A neutral Ga atom on Si's site in H-covered Si(111) (1.15 nm² cell) was studied in r2SCAN+rVV10, where its mean Ga–host bond length ⟨d⟩ at a site in the outermost atomic layer equals 2.41 Å, its ⟨d(Ga–host)⟩ for Ga in atomic layer 2 equals 2.39 Å, its mean distance from Ga in the third atomic layer to its bonded host neighbours equals 2.39 Å, its mean length of the Ga atom's bonds to the host (in the fourth atomic layer) equals 2.38 Å, its mean length of the Ga atom's bonds to the host (in the eighth atomic layer) equals 2.38 Å and its mean length of the Ga atom's bonds to the host (in the top atomic layer, without that site's H) equals 2.34 Å.